Computed values

Formula & Space group & Functional & Result \\
\hline
BaPd3Zn9 & C2/m & r²SCAN & interband ε2 (0.5 eV) 128; interband ε2 (0.75 eV) 84; interband ε2 (1 eV) 45; interband ε2 (1.25 eV) 26; interband ε2 (1.5 eV) 18; interband ε2 (2 eV) 14 \\
TaNi3Se4 & P-43m & r²SCAN & interband ε2 (3 eV) 7.9; interband ε2 (5 eV) 2.0 \\
Pt3Zn & C2/m & r²SCAN & interband ε2 (0.5 eV) 95; interband ε2 (0.75 eV) 59; interband ε2 (1 eV) 40; interband ε2 (1.25 eV) 32; interband ε2 (1.5 eV) 27; interband ε2 (2 eV) 19 \\
Y2MgIn3 & Fmmm & r²SCAN & interband ε2 (3 eV) 16; interband ε2 (5 eV) 5.9 \\
Sr2PdPtSn4 & Amm2 & r²SCAN & interband ε2 (0.5 eV) 36; interband ε2 (0.75 eV) 26; interband ε2 (1 eV) 19; interband ε2 (1.25 eV) 14; interband ε2 (1.5 eV) 13; interband ε2 (2 eV) 14 \\
NbFe4Si2 & P4_2/mnm & r²SCAN & interband ε2 (3 eV) 15; interband ε2 (5 eV) 8.2 \\
TiTa2W & Fm-3m & r²SCAN & interband ε2 (3 eV) 17; interband ε2 (5 eV) 17 \\
La2ScHfP4 & P2/m & r²SCAN & interband ε2 (0.5 eV) 2.5; interband ε2 (0.75 eV) 0.64; interband ε2 (1 eV) 0.42; interband ε2 (1.25 eV) 4.4; interband ε2 (1.5 eV) 6.8; interband ε2 (2 eV) 9.2 \\
HfTiN2 & P4/mmm & r²SCAN & interband ε2 (0.5 eV) 13; interband ε2 (0.75 eV) 5.0; interband ε2 (1 eV) 3.0; interband ε2 (1.25 eV) 2.6; interband ε2 (1.5 eV) 2.4; interband ε2 (2 eV) 1.6 \\
VRuIr & Cmcm & r²SCAN & interband ε2 (3 eV) 38; interband ε2 (5 eV) 10 \\
CaPdAg & Imma & r²SCAN & interband ε2 (3 eV) 8.0; interband ε2 (5 eV) 4.0 \\
ScAl2 & P6_3/mmc & r²SCAN & interband ε2 (0.5 eV) 70; interband ε2 (0.75 eV) 37; interband ε2 (1 eV) 38; interband ε2 (1.25 eV) 24; interband ε2 (1.5 eV) 23; interband ε2 (2 eV) 27 \\